First-principles data

PBEsol gives Bi8Sr5Ba3O20 (space group Pm) a volume of 19.7 Å3/atom.
HSEsol gives the point defect I_Cl in CuSr2O2Cl2 (space group I4/mmm) (1 in 10) a density of electronic states g(E) within roughly 0.4 eV on either side of the Fermi level of 0.093 states/eV per atom.
LAK gives the (100) surface of MgZn2S3 (space group Cmc21) (11.6 Å film) a theoretical direct gap Eg,dir of 3.723 eV.
PBEsol predicts that Pt2FeTa (space group I4/mmm) has a lowest zone-centre optic mode frequency (negative when imaginary) of 98.30 cm-1.